First-principles data

MACE-MPA-0 (machine-learned potential) run on beta-cristobalite silicon dioxide (space group #122), neutral Si vacancy defect, in-plane strain: +1% biaxial, plane: (001), cell size: 24 atoms, μ_O at the O-rich limit finished: defect formation energy = 7.25 eV
AM05 run on Hf3ZrN4 (hafnium zirconium nitride) (space group #123), neutral Zr-on-Hf antisite defect (site 2 of 2), 32-atom supercell, referenced to the pure elements (remark: doubtful: it includes the strain energy of another functional's geometry) finished: defect formation energy = -0.09 eV
DFT-PBEsol run on Lu-Th-Al compound LuThAl6 (space group #187), neutral interstitial C, 24-atom supercell, referenced to the pure elements finished: defect formation energy = 1.13 eV
DFT (LDA) run on Pt3S2Se4 (space group #12), neutral Se-on-S antisite defect, 27-atom supercell, referenced to the pure elements (remark: doubtful: it includes the strain energy of another functional's geometry) finished: defect formation energy = 0.33 eV
DFT-PBE run on SnSi5C6 (space group #156), neutral Si-on-Sn antisite defect, 48-atom supercell, referenced to the pure elements (remark: doubtful: it includes the strain energy of another functional's geometry) finished: defect formation energy = -3.66 eV
DFT (LDA) run on Al2AsP (space group #115), neutral As vacancy defect, 32-atom supercell, referenced to the pure elements finished: defect formation energy = 3.86 eV
r²SCAN+D3(BJ) run on Si2CGe (space group #156), neutral Ge vacancy defect, 36-atom supercell, referenced to the pure elements (remark: doubtful: it includes the strain energy of another functional's geometry) finished: defect formation energy = -0.86 eV
MACE-MPA-0 (machine-learned potential) run on Ga3In2As3Sb2 (space group #8), neutral Sb-on-In antisite defect (next to 1 As and 3 Sb), 30-atom supercell, referenced to the pure elements finished: defect formation energy = 0.84 eV
DFT-r2SCAN run on lautite (CuAsS) (space group Pnma), neutral Ar interstitial, 24-atom cell, from the pure elements finished: defect formation energy = 3.56 eV
DFT-PBEsol run on InGa2Sb3 (space group P1), neutral In-on-Ga antisite (site 2 of 4), 24-atom cell, from the pure elements finished: defect formation energy = 0.16 eV
DFT (LDA) run on Zr3GeO8 (space group #121), neutral Zr vacancy defect (8-fold site), 24-atom supercell, referenced to the pure elements (remark: doubtful: it includes the strain energy of another functional's geometry) finished: defect formation energy = 18.09 eV
DFT-r2SCAN run on Ti4NbN5 (titanium niobium nitride) (space group #12), neutral N vacancy defect (next to 1 Nb and 5 Ti), 30-atom supercell, referenced to the pure elements finished: defect formation energy = 2.84 eV